Q: What does LDA give for Hf2TaTiSi8 in Pm (remark: doubtful: it includes the strain energy of another functional's geometry)?
A: The alloy formation enthalpy from the P21/m parent compounds HfTiSi4 and HfTaSi4 is -3.896 meV per atom.